Simulation summary

## nickel(II) oxalate (NiC2O4) (P2_1/c)
r2SCAN+U results
axial strain εa (%) at a volume strain of 1%: 0.06
percentage b-axis strain at 1% volumetric strain: 0.62
percent c-axis strain at 1% volumetric strain: 0.30